## InGaZnO4 [P2/m], interstitial H next to interstitial O, Ga and Zn ordered in rows, charge -1, atom: Ga with 6 O at 1.92 to 2.11 Å, 1.9 Å from the defect
r2SCAN ΔSCF results
remark: such values missed their lab check, which had only other elements
ΔEB(Ga 2p) relative to the perfect crystal: -0.67 eV
initial-state Ga 2p binding-energy shift with respect to the pristine crystal: -0.70 eV
core-hole screening component of the gallium 2p XPS chemical shift vs. the defect-free crystal: 0.03 eV